- Au1 Cu3 (Pm-3m), (111) surface, L12 structure, 17.2 Å slab, relaxed in the 1×1 cell, cut between atomic planes 2.16 Å apart, with Cu and Au outermost on both sides, for the outermost Au atom: r²SCAN outward displacement from the bulk site 0.05 Å, lateral displacement from the bulk site 0.00 Å, Bader charge -0.53 e, shortest Au-Cu distance 2.642 Å